Calculated properties

Task: estimate the HSE06 hybrid DFT result for zinc metaborate (ZnB₂O₄) (Cccm).
Answer: minimum optical phonon frequency ω_min at the Γ point (imaginary modes negative) -96.95 1/cm

Task: estimate the DD-RSH-CAM result for CsKPbF₆ (P3m1) (-2% biaxial strain parallel to (0001)).
Answer: calculated energy gap 9.16 eV

Task: estimate the AM05 result for Mo2IrAl9 (P312).
Answer: volume 14.8 A^3/atom

Q: What does r2SCAN meta-GGA give for alpha-calcium fluoride (+2.25% [110]/[001] shear strain)?
A: The mean nearest-neighbor separation is 2.338 Å, the shortest bond length from F to its first coordination sphere is 2.338 Å and the largest F–ligand distance in the first coordination shell is 2.374 Å.